Simulation summary

Calculations on the gas-phase reaction Ti(SiH3)(OMe)3 → Ti(SiH3)(OMe)2 + OMe with a collision-limit estimate on PBE0-D3(BJ) (remark: not checked against measurements) yield a log10 of an upper bound on the high-pressure rate constant in s⁻¹ (200 °C) of -25.0, a log10 of an upper bound on the high-pressure rate constant in s⁻¹ (300 °C) of -17.1 and a log10 of an upper bound on the high-pressure rate constant in s⁻¹ (400 °C) of -11.6.

With a collision-limit estimate on PBE0-D3(BJ), we obtain for the gas-phase reaction V(NtBu)(NH2)3 → V(NtBu)(NH2)2 + NH2 (remark: not checked against measurements) a log10 of an upper bound on the high-pressure rate constant in s⁻¹ (200 °C) of -13.7, a log10 of an upper bound on the high-pressure rate constant in s⁻¹ (300 °C) of -8.0 and a log10 of an upper bound on the high-pressure rate constant in s⁻¹ (400 °C) of -4.0.